First-principles data

crystal, space group, method, result
AlAuCu2, "I4/mmm, no. 139", r2SCAN, mean Bader charge (Cu) -0.11 e; mean Bader charge (Au) -1.54 e; mean Bader charge (Al) 1.76 e
As4NiPd5, "C2/m, no. 12", r2SCAN, mean Bader charge (Ni) 0.15 e; mean Bader charge (Pd) -0.08 e; mean Bader charge (As) 0.07 e
Rb2Se4SrU, "P2/m, no. 10", r2SCAN+rVV10, mean Bader charge (Rb) 0.79 e; mean Bader charge (Sr) 1.50 e; mean Bader charge (U) 2.01 e; mean Bader charge (Se) -1.27 e
ordered Hf0.5Zr0.5Pd2Zn, "P4/mmm, no. 123", r2SCAN, mean Bader charge (Hf) 1.81 e; mean Bader charge (Zr) 1.76 e; mean Bader charge (Pd) -0.99 e; mean Bader charge (Zn) 0.20 e
ordered Ti3In0.5Al0.5, "P-6m2, no. 187", r2SCAN, mean Bader charge (Ti) 0.48 e; mean Bader charge (In) -1.63 e; mean Bader charge (Al) -1.26 e
CoCrLi2O4, "P2/m, no. 10", r2SCAN+U, mean Bader charge (Li) 0.90 e; mean Bader charge (Co) 1.47 e; mean Bader charge (Cr) 1.82 e; mean Bader charge (O) -1.27 e
Cs2KTlCl6, Fm-3m, r2SCAN+rVV10, mean Bader charge (Cs) 0.90 e; mean Bader charge (K) 0.84 e; mean Bader charge (Tl) 1.43 e; mean Bader charge (Cl) -0.68 e
AgCoF6K2, "Immm, no. 71", r2SCAN+U, mean Bader charge (K) 0.91 e; mean Bader charge (Ag) 0.86 e; mean Bader charge (Co) 1.93 e; mean Bader charge (F) -0.77 e
MnO5Sr2Tl, "P4/mmm, no. 123", r2SCAN+U, mean Bader charge (Tl) 1.37 e; mean Bader charge (Sr) 1.60 e; mean Bader charge (Mn) 1.82 e; mean Bader charge (O) -1.28 e
MnTa8, "I4/mmm, no. 139", r2SCAN, mean Bader charge (Ta) 0.05 e; mean Bader charge (Mn) -0.37 e
Ba2TeSe4, P21/m, r2SCAN+rVV10, mean Bader charge (Ba) 1.46 e; mean Bader charge (Te) 0.66 e; mean Bader charge (Se) -0.89 e
Li2Mn2O11Si4, "P-1, no. 2", r2SCAN+U, mean Bader charge (Li) 0.92 e; mean Bader charge (Mn) 1.57 e; mean Bader charge (Si) 3.33 e; mean Bader charge (O) -1.66 e
GeLaZn3, "Cmcm, no. 63", r2SCAN, mean Bader charge (La) 1.48 e; mean Bader charge (Zn) -0.20 e; mean Bader charge (Ge) -0.88 e
RuSi2Ta2, "P4/mbm, no. 127", r2SCAN, mean Bader charge (Ta) 1.10 e; mean Bader charge (Ru) -1.36 e; mean Bader charge (Si) -0.42 e
C30H22Cl2N2O4Pt, "P-1, no. 2", r2SCAN+rVV10, mean Bader charge (N) -1.11 e; mean Bader charge (H) 0.15 e; mean Bader charge (Pt) 0.63 e; mean Bader charge (C) 0.14 e; mean Bader charge (O) -1.20 e; mean Bader charge (Cl) -0.55 e
C26H22N4O10Zn2, "P-1, no. 2", r2SCAN+rVV10, mean Bader charge (N) -1.34 e; mean Bader charge (H) 0.10 e; mean Bader charge (Zn) 1.36 e; mean Bader charge (C) 0.50 e; mean Bader charge (O) -1.25 e
CuYZr, "Cmcm, no. 63", r2SCAN, mean Bader charge (Y) 1.45 e; mean Bader charge (Zr) 0.21 e; mean Bader charge (Cu) -1.66 e
As2Fr, "C2/m, no. 12", r2SCAN+rVV10, mean Bader charge (Fr) 0.73 e; mean Bader charge (As) -0.37 e
AcIn3Te6Y2, "C2/m, no. 12", r2SCAN+rVV10, mean Bader charge (Y) 1.83 e; mean Bader charge (In) 0.55 e; mean Bader charge (Ac) 1.87 e; mean Bader charge (Te) -1.20 e
DyPdAl, Pnma, r2SCAN, mean Bader charge (Dy) 1.51 e; mean Bader charge (Pd) -2.46 e; mean Bader charge (Al) 0.95 e
ordered Mg0.5Zn2.5Pt, "Immm, no. 71", r2SCAN, mean Bader charge (Mg) 1.60 e; mean Bader charge (Pt) -1.50 e; mean Bader charge (Zn) 0.28 e
O4PrV, "P2_1/c, no. 14", r2SCAN, mean Bader charge (Pr) 2.33 e; mean Bader charge (V) 2.25 e; mean Bader charge (O) -1.15 e
Cr5KSe8, "C2/m, no. 12", r2SCAN, mean Bader charge (K) 0.85 e; mean Bader charge (Cr) 1.26 e; mean Bader charge (Se) -0.89 e
Ac3AlCu2O9, "P-3m1, no. 164", r2SCAN, mean Bader charge (Cu) 1.41 e; mean Bader charge (Al) 2.58 e; mean Bader charge (Ac) 2.29 e; mean Bader charge (O) -1.36 e
Sr2BN2H, Pnma, r2SCAN, mean Bader charge (Sr) 1.54 e; mean Bader charge (B) 2.07 e; mean Bader charge (N) -2.20 e; mean Bader charge (H) -0.76 e
Cs3F8Re, "P6_3mc, no. 186", r2SCAN, mean Bader charge (Cs) 0.93 e; mean Bader charge (Re) 2.91 e; mean Bader charge (F) -0.71 e
GaZn5Zr6, "Immm, no. 71", r2SCAN, mean Bader charge (Zr) 1.08 e; mean Bader charge (Zn) -1.03 e; mean Bader charge (Ga) -1.34 e
NpO4Rb2Sr, "P2/m, no. 10", r2SCAN+U, mean Bader charge (Rb) 0.81 e; mean Bader charge (Sr) 1.56 e; mean Bader charge (Np) 2.40 e; mean Bader charge (O) -1.39 e
C16H12CdN2O8, "P2/c, no. 13", r2SCAN+rVV10, mean Bader charge (N) -1.33 e; mean Bader charge (H) 0.15 e; mean Bader charge (Cd) 1.37 e; mean Bader charge (C) 0.60 e; mean Bader charge (O) -1.26 e
KSc(C2O4)2·2H2O, "P6_222, no. 180", r2SCAN+rVV10, mean Bader charge (K) 0.90 e; mean Bader charge (Sc) 2.18 e; mean Bader charge (H) 0.62 e; mean Bader charge (C) 1.75 e; mean Bader charge (O) -1.25 e
ZnGaON, Pca21, r2SCAN, mean Bader charge (Zn) 1.23 e; mean Bader charge (Ga) 1.71 e; mean Bader charge (O) -1.31 e; mean Bader charge (N) -1.63 e
AgCu4Pd, "Cmmm, no. 65", r2SCAN, mean Bader charge (Pd) -0.33 e; mean Bader charge (Cu) 0.09 e; mean Bader charge (Ag) -0.04 e